DFT results

| compound | system | functional | remark | thermodynamic charge-state transition energy (+1/0) measured from the valence band top of amorphous HfO2 [eV] |
|---|---|---|---|---|
| V_O + H near the interface of a-HfO2 on a-Al2O3 | a-HfO2 side of interface 1, d = 0.9 Å | HSE06 | one site in one model; a metastable level; the glass itself may hold the carrier; includes a wider rearrangement of the stack; this method missed its lab check | 4.87 |